V4HfO6 in C2, monoclinic
functional: r2SCAN+U
magnetic moment: 0.0 μB per atom

Bi2Ni2O5 in P-1
functional: r2SCAN+U+rVV10
volume: 14 Å³ per atom

Pd2Mn2Ti3Mg in P4/mmm, tetragonal
functional: r2SCAN+rVV10
density: 7.20 g/cm³
energy above competing phases: 4 meV/atom
cohesive energy: 4.47 eV/atom
states at Fermi level: 0.30 per eV per atom

MgPNS2 in P4_1, tetragonal
functional: r2SCAN+rVV10
magnetic moment: 0.0 μB per atom

Ag5S3 in Amm2
functional: r2SCAN+rVV10
volume: 20 Å³ per atom

InGa2AlO6 in Pna21
functional: r2SCAN
magnetic moment: 0.0 μB per atom

Nb4Zr3N8 in P2/m, monoclinic
functional: r2SCAN
density: 7.13 g/cm³
energy above competing phases: 54 meV/atom
cohesive energy: 6.91 eV/atom
states at Fermi level: 0.07 per eV per atom

Cu5YO4 in P2/c, monoclinic
functional: r2SCAN
density: 5.82 g/cm³
energy above competing phases: 48 meV/atom
cohesive energy: 4.80 eV/atom